Within HSE06 hybrid DFT, stannite Cu2MnGeSe4 is found to have a largest local spin magnetic moment μ_spin of 4.554 μB.

Within r²SCAN+rVV10, rhombohedral MgCrF6 in R-3, no. 148 is found to have a largest local spin magnetic moment μ_spin of 1.728 μB.

Within GGA-PBEsol, tetragonal VTiTaO6 in P42nm, no. 102 is found to have a largest local spin magnetic moment μ_spin of 1.368 μB.

Within WC, rhombohedral RbCrS2 in R3m, no. 160 is found to have a largest local spin magnetic moment μ_spin of 2.967 μB.